First-principles data

* CeReFeB₆ (space group Imm2): r²SCAN formation energy per atom -0.48 eV per atom
* RhAsTe (space group P2₁3): r2SCAN+rVV10 formation energy per atom -0.57 eV per atom
* W₂Re₄B₃ (space group Pbcn): r²SCAN formation energy per atom -0.01 eV per atom
* sodium phosphide (space group Fm3̄m): LAK formation energy per atom -0.41 eV per atom [lab value: Na3P (Na3As type, P63/mmc): formation enthalpy = -32 kcal/mol]
* manganese orthogermanate (space group I4̄2d): PBEsol formation energy per atom -1.46 eV per atom
* MgFeF₆ (space group P1̄): r2SCANh formation energy per atom -2.84 eV per atom
* AgVP₂S₆ (space group P2/c): r²SCAN formation energy per atom -0.53 eV per atom
* cesium hexafluoroosmate(V) (space group R3̄): r²SCAN formation energy per atom -2.43 eV per atom
* Cs₃Mo₂F₉ (space group R3m): PBE formation energy per atom -2.61 eV per atom
* NbVO₂ (space group R3̄m): PBE formation energy per atom -1.98 eV per atom
* sodium lutetium fluoride (space group R3̄m): r²SCAN formation energy per atom -3.89 eV per atom
* MgCuBe (space group Cmcm): r²SCAN formation energy per atom -0.09 eV per atom